{"compound": "(100)-oriented tetragonal MgCd2Hg2S5 surface", "space_group": "I-4m2", "system": "8.3 Å thick film", "method": "HSE06 hybrid DFT", "mean distance to the nearest neighbour [Å]": 2.464, "distance between the film's outermost nuclei [Å]": 6.659, "shortest distance between two atoms [Å]": 2.387}
{"compound": "(11-20)-oriented trigonal RhCoCu2Al6 surface", "space_group": "P3m1", "system": "8.1 Å thick film", "method": "vdW-DF", "work function [eV]": 4.43}
{"compound": "(11-20)-oriented monoclinic BeZnS2 surface", "space_group": "Cm", "system": "5.4 Å thick film", "method": "MS1", "ionization potential [eV]": 6.43}
{"compound": "VSeSH", "space_group": "Pm", "method": "optB88-vdW", "volume [Å³ per atom]": 14.7}
{"compound": "ScAl5N6", "space_group": "P3m1", "system": "Si substituting for Al (site 1 of 5), 1 in 20", "method": "r2SCAN+D3(BJ)", "remark": "doubtful: it includes the strain energy of another functional's geometry", "substitution energy [eV]": 1.92}
{"compound": "rhombohedral CoPdGe4", "space_group": "R-3m", "system": "Ru_Co defect, 1 of 4 replaced", "method": "HSE06 hybrid DFT", "substitution energy [eV]": -0.54}
{"compound": "tetragonal Cu2CrSe4", "space_group": "P-42m", "method": "HSE06 hybrid DFT", "remark": "doubtful", "hole mass (harmonic mean over directions) [m_e]": 0.589}
{"compound": "trigonal Mg3Y3AgCuZn", "space_group": "P3", "system": "Sn_Zn defect, 1 of 6 replaced", "method": "r2SCAN meta-GGA", "substitution energy [eV]": -1.20}
{"compound": "(11-20)-oriented trigonal SrBeSbH surface", "space_group": "P3m1", "system": "12.6 Å thick film", "method": "r2SCAN+D3(BJ)-ATM", "surface energy [J/m²]": 0.90}
{"compound": "rhombohedral Sc3S2", "space_group": "R-3m", "method": "DFT (PBEsol)", "remark": "without LO-TO splitting", "top optical phonon [cm⁻¹]": 346}
{"compound": "monoclinic MgAg2SiTe3S", "space_group": "Cm", "method": "PET-MAD-S 1.6+D3(BJ) (machine-learned potential)", "volume [Å³ per atom]": 27.9}
{"compound": "orthorhombic Ta2Ru", "space_group": "Cmcm", "system": "neutral Ta_Ru defect, ruthenium-rich, 36 atoms/cell", "method": "HSE06 hybrid DFT", "remark": "doubtful: it includes the strain energy of another functional's geometry", "defect formation energy [eV]": 0.81}